Computed values

Crystal; Symmetry; System; Method; Interatomic distance d_Al–O from the defect Al, averaged over 6 adjacent O atoms [Å]; net μ_spin [μB]
α-Al2O3; R-3c; interstitial Al, charge +3, S6 symmetry; r2SCAN; 1.857; 0